Calculated properties

crystal & symmetry & system & theory & DOS within ~0.4 eV of E$_F$ [states/eV per atom] \\
\hline
zinc-blende Sn$_{0.5}$Ge$_{0.5}$ & - & indium-for-tin substitution, doped with 12.5% indium & DFT (PBE) & 0.188 \\
tetragonal HfN & I4/mmm & neutral interstitial oxygen, biaxial ε$_∥$ = +0.75% on (001), 32 atoms/cell & DFT (PBEsol) & 0.307 \\
C15 CaAl$_2$ & Fd$\bar{3}$m & - & WC & 0.523 \\
monoclinic Ti$_3$CN$_2$ & P2$_1$/m & - & DFT-LDA & 0.361 \\